Simulation summary

Task: estimate the transition-state theory on optB88-vdW//r2SCAN+rVV10 (no better than guessing on published processes) result for the initial uptake of tricarbonyl(trimethylenemethane)ruthenium with no inhibitor on H(1 ML, fcc hollows)/Co(0001) vs. amorphous SiO$_{2}$ with 4.1 OH nm⁻² (precursor at 10 Pa) (remark: r2SCAN+rVV10 missed its lab check on sticking probabilities; first steps on ideal surfaces, not a film's selectivity; one patch of a glass that a learned potential made; the reference surface relaxed to a lower form; the slab has a lower form; this approach missed its lab check on selectivity; uptake on H-covered Co may be too low).
Answer: log10 of the uptake rate on H-covered Co over that on SiO2 (150 °C) -20.1